Computed values

According to GGA-PBEsol, Lu₆TaO₁₂ (space group R3̄, No. 148) has a shear modulus (Hill average) of 73.01 GPa, a Young's modulus (Hill average) of 191.7 GPa, an elastic constant C11 of 271.7 GPa, an elastic constant C12 of 138.6 GPa, an elastic constant C13 of 105.1 GPa and an elastic constant C33 of 297.8 GPa.
According to rev-vdW-DF2, BiTeBr (space group P6₃mc, No. 186) has a volume of 35.1 Å³ per atom.
At the r²SCAN level, Ba₂SrH₃O₃Br₃ (space group R3, No. 146) (+1% strain applied along the [112̄0] axis) shows an energy relative to the unstrained cell of 0.244 meV/atom and a uniaxial stress, positive in tension of 0.374 GPa.
According to r²SCAN, HfPd₂Cu (space group I4/mmm, No. 139) has a volume of 15.3 Å³ per atom.
According to DFT-LDA, ZnGa₂SnN₄ (space group I4̄2m, No. 121) has a mean electron effective mass of 0.10 electron masses.
At the MS-PBEl level, LaAg₂Al₃ (space group P6/mmm, No. 191) (constrained to the LaPd₂Al₃ lattice) shows a density of states within about 0.2 eV of the Fermi level of 0.263 states/eV per atom.
According to BEEF-vdW, TaVO5 (space group P-1) has an energy of mixing from Ta2O5 and V2O5 in the C2/c structure of 21.58 meV/atom.
At the HSE level, MgHg₂S₃ (space group Immm, No. 71) shows a volume of 20.0 Å³ per atom.
According to r²SCAN, Sr₄Mg₄Si₃Ge (space group Pm, No. 6) has a volume of 25.5 Å³ per atom.
At the GGA-PBEsol level, Cs2PbI4 (space group C2/m) (remark: without LO-TO splitting) shows a highest zone-center phonon frequency of 93 cm⁻¹.
At the HSE level, SrMgCu₂Cd₂ (space group P3̄m1, No. 164) shows a volume of 22.8 Å³ per atom.
At the v2-sregTM level, LaHg3Al (space group I4mm) shows a computed band gap of 0.00 eV.
According to PBEsol+D4+SOC, Na₂ThAs₂ (space group P3̄m1, No. 164) (remark: doubtful) has a hole mass (harmonic mean over directions) of 0.433 m_e.
According to GGA-PBEsol, W₃Fe₅ (space group P4/mmm, No. 123) (remark: without LO-TO splitting) has a highest zone-center phonon frequency of 278 cm⁻¹.
According to evGW0@r2SCAN, InVO4 (space group Cmcm) (+1.5% shear strain between [010] and [001]) has a computed band gap of 5.97 eV.
According to r2SCAN+rVV10, ilmenite-type CuVO₃ (space group R3̄, No. 148) (remark: doubtful: it includes the strain energy of another functional's geometry) has a formation energy of -1.98 eV per atom.
At the GGA-PBEsol level, Ti₂Ni (space group I4/mmm, No. 139) (-1.2% (001) biaxial strain) (remark: without LO-TO splitting) shows a highest zone-center phonon frequency of 328 cm⁻¹.
According to DSH, CaWO4 (space group P2/c) has a computed smallest direct gap of 6.569 eV.
According to PET-OMAD-S+D3(BJ) (machine-learned potential), BeCd3SeTe3 (space group P3m1) has an elastic constant C44 of 13.47 GPa, a Poisson's ratio (Hill average) of 0.356, a longitudinal speed of sound in a polycrystal of 3.471 km/s, a transverse speed of sound in a polycrystal of 1.640 km/s and an elastic Debye temperature of 179.9 K.
According to BEEF-vdW, PtPd₄Bi (space group C2/m, No. 12) has a volume of 17.4 Å³ per atom.
According to MACE-MPA-0 (machine-learned potential), Mg2TiGa (space group P4/mmm) has a formation energy of -0.14 eV per atom.
At the PBE0 level, LiAlSi (space group F-43m) shows a computed band gap of 1.13 eV.
At the GGA-PBEsol level, YRhAl5 (space group P4/mmm) shows an elastic constant C33 of 205.2 GPa, an elastic constant C44 of 70.97 GPa, a Poisson's ratio (Hill average) of 0.219, a longitudinal speed of sound in a polycrystal of 6.673 km/s, a transverse speed of sound in a polycrystal of 4.004 km/s and an elastic Debye temperature of 505.7 K.
According to HSE03, La₄Al₂O (space group I4/mmm, No. 139) has a computed band gap of 0.00 eV.